When TiTeO5 [P21/c] is calculated with r²SCAN+rVV10, the bulk modulus K is 141 GPa.

We ran r2SCAN on the europium zirconium nitride Eu4ZrN4 [R-3m] and found that its bulk modulus K is 70 GPa.

When Sc3HfC3 [I4132] is calculated with r²SCAN+rVV10, the bulk modulus K is 131 GPa.

When the cesium vanadium selenide Cs2VSe3 [C2/m] is calculated with r²SCAN+rVV10, the bulk modulus K is 18 GPa.

When Al2SnS4 [P43212] is calculated with r²SCAN+rVV10, the bulk modulus K is 27 GPa.

We ran r2SCAN on intermetallic BaUPt2 [Pmmn] and found that its bulk modulus K is 45 GPa.

When the gallium titanium vanadium oxide GaTi2VO8 [Cmce] is calculated with r²SCAN+rVV10, the bulk modulus K is 200 GPa.

When Ba2Ta7O9S [P4mm] is calculated with r2SCAN, the bulk modulus K is 143 GPa.